At the HSE06 level, IrTa₄ [#87] (remark: without LO-TO splitting) shows a highest phonon wavenumber at q = 0 (without LO–TO splitting) of 205 cm⁻¹.
At the TPSS level, alpha-TiCl₃ (constrained to the VCl₃ lattice) shows a net magnetization of 0.25 μB/atom.
According to PBEsol, B4P3As [I-42m] (-1% uniaxial strain along [001]) (remark: without LO-TO splitting) has a highest phonon wavenumber at q = 0 (without LO–TO splitting) of 808 cm⁻¹.
According to MACE-MPA-0+D3(BJ) (machine-learned potential), C₃H₅AuClN [#11] (remark: without LO-TO splitting) has a highest phonon wavenumber at q = 0 (without LO–TO splitting) of 3083 cm⁻¹.